According to DD-RSH-CAM, substitutional Pb on the Bi site in DyBi2O4I [P4/mmm, #123] (remark: 4f levels left out) has a (0/+) donor level above the valence band of 0.09 eV, a (0/+) donor level below the conduction band of 2.51 eV, a (-/0) acceptor level above the valence band of 0.34 eV and a (-/0) acceptor level below the conduction band of 2.26 eV.

At the DFT (r2SCAN) level, the (110) surface of CoGa4 [Im-3m] (ending in half a plane of Ga over CoGa2) shows an isotropic surface stress f (tensile positive) of 1.0 N/m.

According to DFT (r2SCAN), the (001) Ag2Se surface [P212121, #19] (Se-terminated, with Ag beneath) has a work function φ of 5.14 eV.

At the r²SCAN+rVV10 level, the (10-11) SrCd2Sb2 surface [P-3m1, #164] (Cd-terminated, with Sb beneath, from the bulk band edges) shows an E_vac − E_VBM of 3.88 eV.

At the r²SCAN+rVV10 level, VS2 [C2/m, #12] shows an overall nucleus-to-nucleus thickness of the 2D sheet of 2.89 angstrom, a layer strain upon isolation from the bulk of 0.0 %, a centre-to-centre layer separation in the crystal of 5.94 angstrom and a closest atomic contact between neighboring layers of 3.58 angstrom.

According to DFT (r2SCAN), the (211) surface of MoAl12 [Im-3] (ending in 2 Al over Al) has a work function φ of 4.18 eV.

According to DFT (r2SCAN), the (110) ScNi surface [Pm-3m, #221] (ScNi-terminated, with ScNi beneath) has a γ_surf of 1.45 J m-2.

At the r²SCAN with HSE06 band edges level, substitutional Sr on the Ag site in AgAl3As2Se2 [P-4m2, #115] shows a (0/+) donor level above the valence band of 2.03 eV and a (0/+) donor level below the conduction band of 0.03 eV.

At the r²SCAN+rVV10 level, the (001) surface of In2Te [Cmcm] (ending in In2Te over In2Te) shows a work function φ of 4.41 eV.

According to r²SCAN+rVV10 with HSE06 band edges, K vacancy in K2Au2SnS4 [P-1] (site 2i at 0.03 0.26 0.08, in the growth that favours it most) (remark: further charges may be stable) has a formation energy at the VBM for charge state 0 of 1.30 eV and a formation energy at the VBM for charge state -1 of 1.88 eV.

According to r²SCAN+rVV10 with HSE06 band edges, the Mg self-interstitial in Sr2MgSb2 [Cmc21, #36] (in the growth environment that most promotes this defect) (remark: further charges may be stable) has a formation energy at the VBM for charge state +2 of -1.15 eV, a formation energy at the VBM for charge state +1 of 0.13 eV and a formation energy at the VBM for charge state 0 of 1.47 eV.

At the DFT (r2SCAN) level, the (101) stannite-type Cu2ZnGeS4 surface (terminated by a half layer of Zn, with S beneath, from the bulk band edges) shows an EA of 4.25 eV.